DFT results

[r2SCAN molecular dynamics] hydroxylated monoclinic HfO2(001), with 7.6 bridging OH per nm², after adding 7.6 HF per nm², one impact of a neutral 50 eV Ar atom, incident along the normal, aimed at a point 0.1 Å from the highest Hf atom, on a line that passes 0.70 Å from F at the top and 1.99 Å from H at the top, slab at 0 K, depths below the host's highest atom, negative above it (remark: the total energy wasn't well conserved; one trajectory, not a mean): kinetic energy (KE) of the substrate atoms at a simulation time of 0.8 fs = 0.00 eV, kinetic energy (KE) of the substrate atoms at a simulation time of 5 fs = 0.00 eV, kinetic energy (KE) of the substrate atoms at a simulation time of 9.2 fs = 0.04 eV, kinetic energy (KE) of the substrate atoms at a simulation time of 13.4 fs = 1.64 eV, kinetic energy (KE) of the substrate atoms at a simulation time of 16.1 fs = 7.07 eV, kinetic energy (KE) of the substrate atoms at a simulation time of 19.1 fs = 16.51 eV
[r2SCAN molecular dynamics] Si(100)-(2×1), with one Br on each dimer atom, one impact of a neutral 25 eV Xe atom, incident along the normal, on a line that passes 0.93 Å from Br 2.1 Å above the top and 0.70 Å from Si at the top, slab at 0 K, depths below the host's highest atom, negative above it (remark: one trajectory, not a mean): kinetic energy (KE) of the substrate atoms at a simulation time of 409.3 fs = 5.89 eV, kinetic energy (KE) of the substrate atoms at a simulation time of 535.3 fs = 6.60 eV
[r2SCAN molecular dynamics] β-Si3N4(0001) covered with OH (6.0 nm⁻²) and NH (6.0 nm⁻²), one impact of a neutral 50 eV Ar atom, normally incident, aim offset 0.1 Å from the highest Si atom, line passing O (1.2 Å above the top) at 0.96 Å and H (1.1 Å above the top) at 1.84 Å, slab 0 K, depth origin at the host's highest atom, increasing downward, negative above (remark: one trajectory, not a mean): kinetic energy (KE) of the substrate atoms at a simulation time of 0.8 fs = 0.00 eV, kinetic energy (KE) of the substrate atoms at a simulation time of 5 fs = 0.00 eV, kinetic energy (KE) of the substrate atoms at a simulation time of 9.2 fs = 0.03 eV, kinetic energy (KE) of the substrate atoms at a simulation time of 13.4 fs = 1.07 eV, kinetic energy (KE) of the substrate atoms at a simulation time of 18.9 fs = 10.64 eV, kinetic energy (KE) of the substrate atoms at a simulation time of 25.7 fs = 17.13 eV
[r2SCAN molecular dynamics] Mo(110), with half a layer of O in threefold hollows (2×1), one impact of a neutral 25 eV Ar atom, incident along the normal, aimed at a point 0.1 Å from the highest atom, which is O, on a line that passes 0.10 Å from O 1.1 Å above the top and 1.65 Å from Mo at the top, slab at 0 K, depths below the host's highest atom, negative above it (remark: one trajectory, not a mean): kinetic energy (KE) of the substrate atoms at a simulation time of 74.2 fs = 9.00 eV, kinetic energy (KE) of the substrate atoms at a simulation time of 97.6 fs = 7.13 eV, kinetic energy (KE) of the substrate atoms at a simulation time of 121.4 fs = 5.72 eV, kinetic energy (KE) of the substrate atoms at a simulation time of 145 fs = 7.76 eV, kinetic energy (KE) of the substrate atoms at a simulation time of 169.2 fs = 9.02 eV, kinetic energy (KE) of the substrate atoms at a simulation time of 209.4 fs = 13.60 eV
[r2SCAN molecular dynamics] adsorbate-free Ru(0001), one impact of a neutral 75 eV Ar atom, projectile launched perpendicular to the surface, aimed to miss top-layer ruthenium by 0.77 Å and ruthenium 2.0 Å deep by 1.30 Å, 0 K substrate, depths taken from the highest host atom, negative above it (remark: one trajectory, not a mean): kinetic energy (KE) of the substrate atoms at a simulation time of 0.7 fs = 0.00 eV, kinetic energy (KE) of the substrate atoms at a simulation time of 4.1 fs = 0.00 eV, kinetic energy (KE) of the substrate atoms at a simulation time of 7.5 fs = 0.00 eV, kinetic energy (KE) of the substrate atoms at a simulation time of 10.9 fs = 0.00 eV, kinetic energy (KE) of the substrate atoms at a simulation time of 14.5 fs = 0.15 eV, kinetic energy (KE) of the substrate atoms at a simulation time of 17.7 fs = 5.21 eV
[r2SCAN molecular dynamics] clean TiN(100), one impact of a neutral 50 eV Ar atom, incident at 55° from the normal, on a line that passes 1.00 Å from N at the top and 0.68 Å from Ti 0.2 Å below the top, slab at 0 K, depths below the host's highest atom, negative above it (remark: one trajectory, not a mean): kinetic energy (KE) of the substrate atoms at a simulation time of 135 fs = 11.90 eV, kinetic energy (KE) of the substrate atoms at a simulation time of 344.4 fs = 6.22 eV